We ran r²SCAN on GaGe2Bi(110) (I-42d) (4.2 Å thick film) and found that its work function is 4.37 eV.
We ran HSE06 on a Cd-on-Ga substitution (Cd_Ga) in MgPd2Ga (P4/mmm) (1/8 substitution) and found that its substitution energy is 0.40 eV.